Simulation summary

Task: estimate the LAK on r2SCAN geometries result for an O atom (of a hydroxyl; neighbours Ga at 1.84 Å (which has 4 O), Zn at 2.08 Å (4 O); H at 0.981 Å; 0.98 Å from the defect) at interstitial H (charge +1; as a hydroxyl; nearest metals Ga at 2.4 Å, Zn at 2.5 Å, Ga at 3.0 Å, Ga at 3.1 Å and Ga at 3.2 Å) in amorphous oxide of Ga and Zn in the atomic ratio 5:1 (remark: such values missed their lab check; a learned potential made the glass).
Answer: C_Q(¹⁷O) -6.09 MHz and electric-field-gradient (EFG) asymmetry η 0.60